Si–Cl bond-breaking reaction in the aqueous acid hydrolysis of SiCl3-Cl by H3O⁺, 3 further explicit waters, etchant at 1 mol/L, an alternative to the lowest path found, associative path / DLPNO-CCSD(T)/CBS//B3LYP-D4 plus ωB97M-V/SMD solvation (remark: this method missed its lab check; probably too high, as the hydronium must stay beside the bond) / Δ‡G at 25 °C (greatest increase from the reactants or any preceding local minimum): 95.5 kJ/mol
titanium(III) nitride (TiN) in No. 225, (221) face, unreconstructed, vicinal to N-ended (111), lowest-energy edge termination in PBEsol at midway chemical potentials, whose least coordinated atom is N with 3 neighbours, with 0.67 fewer N atoms per period than the crystal and its terraces would have / r²SCAN+rVV10 on rescaled PBEsol geometries (remark: not checked against measurements) / vacuum work function: 4.89 eV [observed: TiN (Fm-3m): work function 3.74 eV (approximate value)]
sinoite (disilicon dinitride oxide), Si-site Sb (SbSi), charge +1 / r2SCAN / Bader partial charge q on one oxygen atom lying 1.9 Å from the defect center: -1.40 e / average Bader charge of 3 N atoms 1.9 Å from the defect center: -2.00 e / average Bader charge of 5 Si atoms 3.1 Å from the defect center: 3.13 e / average Bader charge of 2 N atoms 3.2 Å from the defect center: -2.31 e / Bader partial charge q on one silicon atom lying 3.2 Å from the defect center: 3.13 e / Bader partial charge q on one silicon atom lying 3.3 Å from the defect center: 3.12 e
alpha-quartz SiO2 in P3221, C on Si's site next to interstitial O, in its lowest form at each charge / DD-r²SCAN (remark: the supercell may bias an open shell's anisotropy; not checked against measurements) / biaxial strain coefficient of the formation energy ((001) plane, tensile strain positive) in charge state +1, Fermi energy at the valence-band maximum: 27 meV/% / lowest slope of formation energy vs. tensile strain among defect orientations, uniaxial stress along [100], charge +1, Fermi level at the valence band maximum: -20 meV/% / max ∂E_form/∂ε for [100] uniaxial stress, tension positive, maximum taken over orientations, charge state q = +1, εF = VBM: 69 meV/%
SiH3(NMe2) adsorbed on bare Si0.5Ge0.5(100), with buckled dimers (p(2×2)), coverage 0.82 per nm², reacted: split into SiH3 (on Ge) and C2H6N (on Si), 1 Si-N bond opened / r²SCAN+rVV10 (remark: this method missed its lab check; one random arrangement of the alloy; other products may be lower) / reactive adsorption energy E_ads vs. gas-phase adsorbate (more negative = stronger binding): -2.10 eV
one Mo atom on an ideal, vacancy-free hexagonal bilayer SiO2 film (free-standing), where it lands, in a periodic sheet of 84 atoms / r²SCAN+rVV10 / highest occupied eigenvalue aligned to the electrostatic vacuum potential on the atom's side: -4.70 eV / energy of the lowest unoccupied state referenced to the atom-side vacuum level: -2.52 eV
Ir(acac) + H2O → IrH(acac)(OH) (oxidative addition, gas phase), acac: acetylacetonate / transition-state theory with Eckart tunneling on PW6B95-D3(BJ)//ωB97X-D3(BJ) (remark: the same calculation in ωB97M-V missed its lab check on rates; in ωB97M-V at 300 °C it's limited by collisions, so only an upper bound; overstated, as the saddle lies below the reactants; may be far slower at low pressure) / decadic logarithm of the reaction rate constant in cm³ per molecule per second at 100 °C in the high-pressure limit: -9.3 / decadic logarithm of the reaction rate constant in cm³ per molecule per second at 200 °C in the high-pressure limit: -9.2 / decadic logarithm of the reaction rate constant in cm³ per molecule per second at 300 °C in the high-pressure limit: -9.2 / decadic logarithm of the reaction rate constant in cm³ per molecule per second at 400 °C in the high-pressure limit: -9.4
C in Fd-3m, interstitial B, charge +1 / r2SCAN (remark: such values missed their lab check) / ΔEB(C 1s) w.r.t. perfect bulk (initial-state approx., 1 atom, 1.3 Å from defect center): 0.68 eV / initial-state C 1s core-level binding-energy shift relative to the perfect crystal, averaged over 2 atoms 1.5 Å from the defect center: 0.29 eV / carbon 1s initial-state chemical shift in binding energy, referenced to the perfect lattice and averaged over the 4 atoms in the lower-valued of 2 distinct sets lying 2.2 Å from the centre of the defect: 0.96 eV / C 1s BE(defective) − BE(pristine), initial state only, 2-atom mean for the higher-valued of 2 kinds of site at 2.2 Å from the defect centre: 1.33 eV / initial-state C 1s core-level binding-energy shift relative to the perfect crystal, averaged over 2 atoms 2.4 Å from the defect center: 0.81 eV / carbon 1s initial-state chemical shift in binding energy, referenced to the perfect lattice and averaged over the 2 atoms in the lower-valued of 2 distinct sets lying 2.6 Å from the centre of the defect: 0.94 eV